Calculated properties

Calculations on a neutral O vacancy (3-fold site) in In6ReO12 in R-3 (38-atom cell) with r2SCAN+rVV10 yield a net magnetic moment of the simulation cell (spin only) of 3.969 μ_B and a maximum atom-resolved spin moment of 1.690 μ_B. Calculations on lead substituting for copper (Pb_{Cu}) in CuK2NbS4 in Fddd (1/4 substitution) with r²SCAN yield a net magnetic moment of the simulation cell (spin only) of 1 μ_B and a maximum atom-resolved spin moment of 0.201 μ_B. Calculations on a neutral cadmium vacancy (V_{Cd}) in Cd2Hg5Te7 in I-4m2 (28-atom simulation cell) with PBEsol (remark: doubtful) yield a net magnetic moment of the simulation cell (spin only) of 0.350 μ_B and a maximum atom-resolved spin moment of 0.051 μ_B. Calculations on nitrogen substituting for oxygen (N_{O}) in CdNa2O4Ti in I-4 (1/16 substitution) with PBEsol+U yield a net magnetic moment of the simulation cell (spin only) of 1 μ_B and a maximum atom-resolved spin moment of 0.841 μ_B. Calculations on a neutral cobalt-on-silicon antisite (Co_{Si}) (site 4 of 4) in Co3NiSi8 in C2/m (36-atom simulation cell) with TM (remark: doubtful) yield a net magnetic moment of the simulation cell (spin only) of 1.657 μ_B and a maximum atom-resolved spin moment of 1.337 μ_B. Calculations on chromium substituting for tin (Cr_{Sn}) in Sr2PbO4-type Cd2O4Sn (1/4 substitution) with r2SCAN+rVV10 yield a net magnetic moment of the simulation cell (spin only) of 2 μ_B and a maximum atom-resolved spin moment of 1.834 μ_B. With r2SCAN+rVV10, we obtain for gold substituting for boron (Au_{B}) (site 1 of 2) in BN in P-6m2 (12.5% Au doping) (remark: doubtful) a net magnetic moment of the simulation cell (spin only) of 0.389 μ_B and a maximum atom-resolved spin moment of 0.080 μ_B. Calculations on rhenium substituting for magnesium (Re_{Mg}) in chalcopyrite MgP2Si (25% Re doping) with PBEsol (remark: doubtful) yield a net magnetic moment of the simulation cell (spin only) of 0.238 μ_B and a maximum atom-resolved spin moment of 0.077 μ_B.